Within HSE06 ΔSCF on r²SCAN+rVV10 geometries, a surface Ga atom (bonded to 5 O, and to N of the adsorbate; 1.6 Å below the adsorbate-free surface's top heavy atom) beside the adsorbed product of the step O-H* + ZrCp(NMe2)3 → O-Zr(C5H5)(NMe2)2* + HNMe2 on (010)-oriented β-Ga2O3 with a hydroxylated surface (terminal OH: 5.8 × 10¹⁴ cm⁻², bridging OH: 5.8 × 10¹⁴ cm⁻²) (0.73 nm⁻² coverage) (remark: its lab check passed, but had no case like this; its calibration, in a metal, may not carry over; the product may have lower forms) is found to have a Ga 2p3/2 core-level binding energy (CLBE, from the surface's pre-adsorption vacuum level, aligned to one measured peak) of 1122.40 eV.

Within HSE06 ΔSCF on r²SCAN+rVV10 geometries, a surface Ga atom (bonded to 3 N, and to N of the adsorbate; level with the adsorbate-free surface's top heavy atom; Ga-N 1.92 to 1.96 Å, Ga-adsorbate N 1.96 Å) beside intact adsorbed Ti(NMe2)4 on bare GaN(10-10) (coverage 1.01 per nm²) (remark: its lab check passed, but had no case like this; partly dissociated, with a bond stretched by over 18%; its calibration, in a metal, may not carry over) is found to have a Ga 2p3/2 core-level binding energy (CLBE, from the surface's pre-adsorption vacuum level, aligned to one measured peak) of 1121.96 eV.

Within PBEsol ΔSCF on r²SCAN+rVV10 geometries, a surface Ga atom (bonded to 4 O; 4.7 Å below the adsorbate-free surface's top heavy atom) beside the adsorbed product of the step O-H* + O-AlCl2* → (O)2AlCl* + HCl (earlier: AlCl3 monomer binds at O-H and loses Cl as HCl) on a-InGaZnO4 functionalized with OH at 6.9 groups/nm² (0.86 nm⁻² coverage) (remark: its lab check passed, but had no case like this; one small patch, and a learned potential made the glass; the surface is metastable, as it has a lower form; its calibration, in a metal, may not carry over; the product may have lower forms) is found to have a Ga 2p3/2 core-level binding energy (CLBE, from the surface's pre-adsorption vacuum level, aligned to one measured peak) of 1121.33 eV.

A surface Ga atom (bonded to 3 As, and to C of the adsorbate; 0.1 Å below the adsorbate-free surface's top heavy atom) beside reacted GaEt3 (split into C4H10Ga (on As) and C2H5 (on Ga)) on pristine GaAs (110) facet (0.74 nm⁻² coverage) was studied in PBEsol ΔSCF on r²SCAN+rVV10 geometries (remark: its lab check passed, but had no case like this; its calibration, in a metal, may not carry over; other products may be lower), where its Ga 2p3/2 core-level binding energy (CLBE, from the surface's pre-adsorption vacuum level, aligned to one measured peak) equals 1121.29 eV.